{"formula": "AlGaAsSb", "sg": "P3m1", "case": "Al_As (q = 0), 36-atom cell", "xc": "r2SCAN", "average outward relaxation of the first-neighbor shell around the defect [Å]": 0.020, "maximum host-atom displacement [Å]": 0.111}
{"formula": "SnGe₂C", "sg": "P6̄m2", "case": "V_Sn (q = 0), 32-atom cell", "xc": "r2SCAN", "remark": "doubtful: the result may have an error that comes from the set-up or the analysis", "average outward relaxation of the first-neighbor shell around the defect [Å]": 0.261}
{"formula": "HfSeTe", "sg": "Cm", "case": "V_Hf (q = 0) (next to 4 Se and 2 Te), 27-atom cell", "xc": "rVV10", "average outward relaxation of the first-neighbor shell around the defect [Å]": 0.059, "maximum host-atom displacement [Å]": 0.266}
{"formula": "Fe₆ZrGe₆", "sg": "P6/mmm", "case": "V_Fe (q = 0), 39-atom cell", "xc": "PBEsol", "remark": "not the ground state", "average outward relaxation of the first-neighbor shell around the defect [Å]": -0.062, "maximum host-atom displacement [Å]": 0.130}
{"formula": "Ni₂ScSi", "sg": "P6₃/mmc", "case": "V_Sc (q = 0), 32-atom cell", "xc": "r2SCAN", "average outward relaxation of the first-neighbor shell around the defect [Å]": -0.085, "maximum host-atom displacement [Å]": 0.426}
{"formula": "V₂Ba₂O₅", "sg": "P4/mmm", "case": "Vac_Ba (q = 0) (12-fold site), 36-atom cell", "xc": "r2SCAN", "average outward relaxation of the first-neighbor shell around the defect [Å]": 0.053, "maximum host-atom displacement [Å]": 0.141}
{"formula": "La₆Sb₃As₂Te", "sg": "C2/m", "case": "V_As (q = 0), 36-atom cell", "xc": "r2SCAN", "average outward relaxation of the first-neighbor shell around the defect [Å]": 0.110, "maximum host-atom displacement [Å]": 0.139}
{"formula": "Al₃Ni₂La", "sg": "P6/mmm", "case": "Ni_Al (q = 0), 36-atom cell", "xc": "r2SCAN", "average outward relaxation of the first-neighbor shell around the defect [Å]": -0.045, "maximum host-atom displacement [Å]": 0.098}
{"formula": "Ge₂TeS₂", "sg": "Cc", "case": "V_Te (q = 0), 30-atom cell", "xc": "HSE06", "average outward relaxation of the first-neighbor shell around the defect [Å]": -0.407, "maximum host-atom displacement [Å]": 1.526}
{"formula": "Al₃In₅As₄Sb₄", "sg": "R3m", "case": "V_As (q = 0) (site 1 of 4), 48-atom cell", "xc": "r2SCAN", "average outward relaxation of the first-neighbor shell around the defect [Å]": -0.039, "maximum host-atom displacement [Å]": 0.939}
{"formula": "RuCo2Ni3Al6", "sg": "I4mm", "case": "neutral Ni vacancy (site 2 of 3), 24-atom cell", "xc": "r2SCAN", "average outward relaxation of the first-neighbor shell around the defect [Å]": -0.009, "maximum host-atom displacement [Å]": 0.044}
{"formula": "AlMoNbC", "sg": "P6₃mc", "case": "V_Al (q = 0), 32-atom cell", "xc": "r2SCAN", "average outward relaxation of the first-neighbor shell around the defect [Å]": -0.006, "maximum host-atom displacement [Å]": 0.071}
{"formula": "Ga₃In₃P₄As₂", "sg": "Pmm2", "case": "V_In (q = 0) (next to 4 P), 24-atom cell", "xc": "r2SCAN", "average outward relaxation of the first-neighbor shell around the defect [Å]": -0.078, "maximum host-atom displacement [Å]": 0.095}
{"formula": "Ti4N", "sg": "Pm-3m", "case": "neutral N vacancy, 35-atom cell", "xc": "r2SCAN", "average outward relaxation of the first-neighbor shell around the defect [Å]": 0.014, "maximum host-atom displacement [Å]": 0.064}
{"formula": "AgGa4Al3", "sg": "P-1", "case": "neutral Al vacancy (12-fold site), 32-atom cell", "xc": "PBEsol", "average outward relaxation of the first-neighbor shell around the defect [Å]": -0.063, "maximum host-atom displacement [Å]": 0.189}
{"formula": "Ga₄Rh₅Ta", "sg": "P4/mmm", "case": "Ta_Ga (q = 0) (site 1 of 2), 40-atom cell", "xc": "r2SCAN", "average outward relaxation of the first-neighbor shell around the defect [Å]": 0.035, "maximum host-atom displacement [Å]": 0.096}
{"formula": "ScIn", "sg": "P4/mmm", "case": "neutral In vacancy, 32-atom cell", "xc": "r2SCAN", "average outward relaxation of the first-neighbor shell around the defect [Å]": -0.025, "maximum host-atom displacement [Å]": 0.086}
{"formula": "PtGaGe", "sg": "F-43m", "case": "neutral Ge-on-Pt antisite, 24-atom cell", "xc": "r2SCAN", "average outward relaxation of the first-neighbor shell around the defect [Å]": 0.106, "maximum host-atom displacement [Å]": 0.132}
{"formula": "Cs₄Au₂AsBi", "sg": "Amm2", "case": "V_As (q = 0), 32-atom cell", "xc": "r2SCAN", "average outward relaxation of the first-neighbor shell around the defect [Å]": -0.222, "maximum host-atom displacement [Å]": 0.276}
{"formula": "VMoNb₂S₈", "sg": "Pmm2", "case": "Mo_Nb (q = 0) (site 1 of 2), 24-atom cell", "xc": "r2SCAN+D3(BJ)", "average outward relaxation of the first-neighbor shell around the defect [Å]": -0.037, "maximum host-atom displacement [Å]": 0.041}
{"formula": "SnGeSi", "sg": "P3̄m1", "case": "Si_Sn (q = 0), 24-atom cell", "xc": "r2SCAN", "average outward relaxation of the first-neighbor shell around the defect [Å]": -0.164, "maximum host-atom displacement [Å]": 0.211}
{"formula": "YLa₂MgN", "sg": "P4/mmm", "case": "V_Mg (q = 0), 30-atom cell", "xc": "r2SCAN", "average outward relaxation of the first-neighbor shell around the defect [Å]": -0.013, "maximum host-atom displacement [Å]": 0.047}
{"formula": "MnAgSe₂", "sg": "P3̄m1", "case": "Mn_Ag (q = 0), 36-atom cell", "xc": "r2SCAN", "average outward relaxation of the first-neighbor shell around the defect [Å]": -0.048, "maximum host-atom displacement [Å]": 0.081}
{"formula": "Co₆BSi₂", "sg": "P6̄2m", "case": "V_Si (q = 0), 27-atom cell", "xc": "r2SCAN", "average outward relaxation of the first-neighbor shell around the defect [Å]": -0.048, "maximum host-atom displacement [Å]": 0.138}
{"formula": "MgH₄O₂At₂", "sg": "C2/m", "case": "V_At (q = 0), 36-atom cell", "xc": "HSE06", "average outward relaxation of the first-neighbor shell around the defect [Å]": -0.028, "maximum host-atom displacement [Å]": 0.692}
{"formula": "RuScK₂O₆", "sg": "Fm3̄m", "case": "Sc_K (q = 0), 40-atom cell", "xc": "r2SCAN", "average outward relaxation of the first-neighbor shell around the defect [Å]": -0.083, "maximum host-atom displacement [Å]": 0.221}
{"formula": "Ti5In", "sg": "P-62m", "case": "neutral In vacancy, 36-atom cell", "xc": "r2SCAN", "average outward relaxation of the first-neighbor shell around the defect [Å]": -0.039, "maximum host-atom displacement [Å]": 0.058}
{"formula": "PtU₂C₂", "sg": "I4/mmm", "case": "V_U (q = 0), 25-atom cell", "xc": "PBEsol", "average outward relaxation of the first-neighbor shell around the defect [Å]": 0.193, "maximum host-atom displacement [Å]": 0.221}
{"formula": "MoS₂Cl₃", "sg": "P2₁/c", "case": "Mo_Cl (q = 0) (site 3 of 3), 24-atom cell", "xc": "r2SCAN+D3(BJ)", "average outward relaxation of the first-neighbor shell around the defect [Å]": 0.303, "maximum host-atom displacement [Å]": 1.624}
{"formula": "CuRb₂Br₃", "sg": "Pnma", "case": "V_Br (q = 0) (site 2 of 3), 48-atom cell", "xc": "r2SCAN", "remark": "doubtful: the cell, or its vacuum, may be too small for this result", "average outward relaxation of the first-neighbor shell around the defect [Å]": 1.138, "maximum host-atom displacement [Å]": 1.139}
{"formula": "Na3LiWO5", "sg": "P-1", "case": "neutral W-on-Na antisite (site 2 of 3), 40-atom cell", "xc": "HSE06", "average outward relaxation of the first-neighbor shell around the defect [Å]": -0.258, "maximum host-atom displacement [Å]": 0.446}
{"formula": "Na2AgPbCl6", "sg": "R3", "case": "neutral Cl vacancy (site 1 of 2), 30-atom cell", "xc": "r2SCAN", "average outward relaxation of the first-neighbor shell around the defect [Å]": 0.206, "maximum host-atom displacement [Å]": 0.371}